transition-state theory with Eckart tunneling on r2SCAN-D4//ωB97X-D3(BJ) gives the formation of Al(CH₂)(CH₃)Cl and HF from Al(CH₃)₂Cl and a free F atom via gas-phase abstraction (remark: in ωB97M-V at 300 °C it's limited by collisions, so only an upper bound; overstated, as the saddle lies below the reactants; the pair may be trapped as a complex) a log10 of the rate constant in cm³ molecule⁻¹ s⁻¹ (100 °C, high-pressure limit) of -9.3, a log10 of the rate constant in cm³ molecule⁻¹ s⁻¹ (200 °C, high-pressure limit) of -9.2, a log10 of the rate constant in cm³ molecule⁻¹ s⁻¹ (300 °C, high-pressure limit) of -9.2 and a log10 of the rate constant in cm³ molecule⁻¹ s⁻¹ (400 °C, high-pressure limit) of -9.1.
transition-state theory on PBEsol predicts that a lone Cr adatom at a square-microfaceted A step on Rh(111) (remark: the same calculation in r2SCAN+rVV10 missed its lab check on barriers) has a rate per path of hopping on the terrace (25 °C) of 1.8e+09 s⁻¹, a rate per path of hopping on the terrace (100 °C) of 8.2e+09 s⁻¹, a rate per path of hopping on the terrace (250 °C) of 4.5e+10 s⁻¹ and a rate per path of hopping on the terrace (400 °C) of 1.2e+11 s⁻¹.
HSE06 predicts that the Y–F complex (Y_Zr–F_O) in HfZrO₄ (Pc) (polar orthorhombic phase, Hf and Zr in alternate (001) planes, charge +1, spin 1/2, on the O site with 1 Hf and 2 Zr at a mean 2.11 Å, about C1 symmetry, nucleus: Hf with 7 O at 2.04 to 2.22 Å, 2.17 Å from the atom with the most spin) (remark: a lower, rearranged state exists; the isotropic part lacks core polarization) has an isotropic ¹⁷⁷Hf hyperfine coupling a of -20.4 MHz and an axial ¹⁷⁷Hf hyperfine coupling b (A∥ = a + 2b) of -0.72 MHz.
rev-vdW-DF2 gives MoF₅ adsorbed on the Mo(110) surface precovered with 10.7 × 10^14 Si atoms/cm² (1.12 nm² of surface per periodic cell) (remark: this method missed its lab check on clean surfaces; a ligand has nearly left the adsorbed molecule; an adsorbed state may be short-lived; it may split as it lands) a change in adsorption energy from the clean surface (positive if weaker) of 1.56 eV.
r2SCAN ΔSCF on r2SCAN+rVV10 geometries predicts that a surface Co atom (bonded to 9 Co, and to Cl and Ti of the adsorbate; 0.2 Å above the adsorbate-free surface's top heavy atom) beside the adsorbed product of the step TiCl4 → TiCl3* + Cl* on bare Co(0001) (coverage 1.19 per nm²) (remark: its lab check passed, but had no case like this; its calibration, in a metal, may not carry over; the product may have lower forms; about the mean of a spin-split line) has a core-level Co 2p3/2 binding energy (from the Fermi level, calibrated to one measured line) of 778.30 eV.
rev-vdW-DF2 gives the sublimation Fe2(C4H14NSi2)4(s) → Fe2(C4H14NSi2)4(g) (C4H14NSi2 has SMILES C[SiH](C)[N-][SiH](C)C) (molecular crystal, space group P-1, 1 formula unit per primitive cell) (remark: this method missed its lab check on differences between like compounds; the crystal's bond lengths may be wrong, to judge by measurements) a change in zero-point energy on sublimation of -4.7 kJ/mol.
r2SCAN+rVV10 gives a C atom (in a molecule with no bond to the surface; bonded to H, 2 C and Ru; C-C 1.42 to 1.43 Å, C-Ru 2.19 Å; one of 2 alike) of intact adsorbed tricarbonyl(1,3-cyclohexadiene)ruthenium on amorphous Al₂O₃ surface with OH at an areal density of 7.2 nm⁻² (adsorbed at an areal density of 0.90/nm²) (remark: one small patch, and a learned potential made the glass; the surface is metastable, as it has a lower form) a bond length C-H of 1.08 Å and a height above the adsorbate-free surface's top heavy atom of 2.9 Å.
HSE06 gives the Y–F complex (Y_Hf–F_O) in monoclinic HfO₂ (P2₁/c) (charge +1, spin 1/2, on the O site with 3 Hf at a mean 2.08 Å, about C1 symmetry, nucleus: O with 3 Hf at 2.06 to 2.17 Å, 2.51 Å from the atom with the most spin) a principal ¹⁷O hyperfine value (smallest in size) of -0.13 MHz, a principal ¹⁷O hyperfine value (middle in size) of -0.21 MHz, a principal ¹⁷O hyperfine value (largest in size) of -87.7 MHz and a core-polarization part of the isotropic ¹⁷O hyperfine coupling of 24.9 MHz.
r2SCAN gives a •N≡Ga3 dangling bond with an added F, near the interface of SiO₂ on polar-face Al₀.₂₅Ga₀.₇₅N (at a depth of 1.1 Å in Al₀.₂₅Ga₀.₇₅N, measured from interface 2 between its N face (000-1) and SiO₂) (remark: one site in one model; the site was built around H, so may be tight; a lower structure may be missing; not checked against measurements) a passivation reaction energy (negative if exothermic) exchanging atoms with F2 molecules (Fermi level at mid-gap of Al0.25Ga0.75N) of -1.14 eV and a passivation reaction energy (negative if exothermic) from HF, releasing 1/2 H2 (Fermi level at mid-gap of Al0.25Ga0.75N) of 1.68 eV.
binary-encounter-Bethe (BEB) theory on G0W0 levels//ωB97X-D3(BJ) gives gaseous Cu(acac)(thf) (name: (acetylacetonato)(tetrahydrofuran)copper) (remark: not checked against measurements) an electron-impact ionization rate coefficient (Maxwellian electrons, kT = 2 eV) of 1.2e-15 m³/s, an electron-impact ionization rate coefficient (Maxwellian electrons, kT = 3 eV) of 7.7e-15 m³/s, an electron-impact ionization rate coefficient (Maxwellian electrons, kT = 5 eV) of 4.4e-14 m³/s and an electron-impact ionization rate coefficient (Maxwellian electrons, kT = 10 eV) of 2.2e-13 m³/s.
r2SCAN predicts that Ge on Hf's site in HfSiO4 (I41/amd) (net spin 1 μB at charge +1 and 0 μB at charge 0) (remark: one charge would lose its carrier to a band; from an extrapolated curve; such values missed their lab check) has a relaxation energy (charge +1, from the geometry of charge 0) of 0.58 eV and a Huang Rhys factor (charge +1, from the geometry of charge 0) of 14.
harmonic transition-state theory on r2SCAN+rVV10//rev-vdW-DF2 gives the reaction NiCl2* → NiCl* + Cl* on Si-terminated NiSi2(111) precovered with 8.7 Cl per nm² (1.15 nm² cell) (remark: the same calculation in rev-vdW-DF2 missed its lab check on clean surfaces' barriers; the surface itself rearranges; the saddle has no imaginary mode on a rigid slab) a log10 of the forward rate constant in s⁻¹ (200 °C) of 6.6, a log10 of the forward rate constant in s⁻¹ (300 °C) of 7.8 and a log10 of the forward rate constant in s⁻¹ (400 °C) of 8.6.
r2SCAN+rVV10 gives pristine rutile GeO₂(110) after adsorption of 1.9 HBr/nm² (simulation cell with a 1.07 nm² cross-section parallel to the surface) (remark: sensitive to the slab's thickness) a mean Bader charge before the modification (surface O bonded to 1 H of the added atoms) of -1.23 e, a mean Bader charge after the modification (surface O bonded to 1 H of the added atoms) of -1.25 e, a mean length of the intact back bonds to Ge before the modification (surface O bonded to 1 H of the added atoms) of 1.787 Å and a mean length of the intact back bonds to Ge after the modification (surface O bonded to 1 H of the added atoms) of 1.920 Å.
r2SCAN molecular dynamics predicts that the recoil ejection of O from the surface of reconstructed (001) facet of bare monoclinic ZrO₂ (single recoil event of 10.22 eV, outermost O knocked outward at 0° to the surface normal, 2 O-Zr bonds to the substrate, 1.07 nm² supercell at 0 K) has a kinetic energy of the O along the normal (at 67.15 fs) of 0.71 eV and a kinetic energy of the O along the normal (at 84.96 fs) of 0.59 eV.
HSE06 gives the Ga–B complex (Gaᵢ–B_Ga) in GaN (charge 0, spin 1/2, about Cs symmetry, nucleus: B with 1 N at 1.32 Å and 2 Ga at 2.00 to 2.02 Å, part of the defect, 1.32 Å from the atom with the most spin) a quadrupole coupling eQVzz/h of ¹¹B of 4.63 MHz, a field-gradient asymmetry η of 0.70, a net spin on the atom (in its Voronoi cell) of 0.211 electrons and a net p spin on the atom (in its PAW sphere) of 0.106 electrons.
HSE06 on r2SCAN geometries gives an O atom (bonded to 4 In; 3.45 Å from the defect) at an O vacancy (charge 0; the missing O was bonded to 1 In, 2 Ga and 1 Zn; nearest metals Ga at 1.6 Å, Ga at 1.6 Å, In at 2.2 Å, Zn at 2.4 Å and In at 3.7 Å) in amorphous oxide with a metal composition of In:Ga:Zn = 2:1:1 (remark: such values missed their lab check; a learned potential made the glass; the sign means little, as η is near 1) a quadrupole coupling C_Q of ¹⁷O of -3.06 MHz.